Formula & Space group & Case & Method & Remark & Result \\
\hline
Al$_{7}$Ti & C2/m & neutral native Ti interstitial (Ti$_\text{i}$), 32-atom simulation cell, Al-rich chemical potentials & optB86b-vdW & doubtful: it includes the strain energy of another functional's geometry & formation energy 2.71 eV \\
K4CdCl6 & R-3c & - & DD-RSH-CAM & - & calculated widest gap near the Fermi level 7.838 eV; calculated gap between filled and empty levels 7.838 eV \\
CdSiN$_{2}$ & Pna2$_{1}$ & (010) surface, 16.7 Å thick film & SevenNet-0 (machine-learned potential) & - & surface energy 1.51 J/m² \\
GaIn$_{4}$As$_{2}$Sb$_{3}$ & Imm2 & (010) surface, 8.9 Å thick film & PET-OMAD-S (machine-learned potential) & - & surface energy 0.46 J/m² \\
Ga$_{4}$BaO$_{7}$ & C2/c & neutral Ga vacancy (V$_\text{Ga}$) (site 2 of 2), calculated in a cell of 24 atoms & DFT-HSE06 & - & mean outward shift of the defect site's first shell of neighbours 0.153 Å; largest shift of a host atom 0.428 Å \\
Ti2TaNbCo12 & P4/mmm & - & DFT-r2SCAN & - & lattice constant a 7.145 Å; lattice constant c 3.568 Å \\
ZnAgPd$_{2}$ & Fm$\bar{3}$m & neutral antisite Ag on the Pd sublattice (Ag$_\text{Pd}$), calculated in a cell of 32 atoms & DFT-HSE06 & - & density of states within about 0.4 eV of the Fermi level 0.204 states/eV per atom \\
WRhNi6 & I4/mmm & (100) surface, 7.3 Å film & DFT-PBEsol & - & mean distance to the nearest neighbour 2.401 Å; distance between the film's outermost nuclei 5.722 Å; shortest distance between two atoms 2.366 Å \\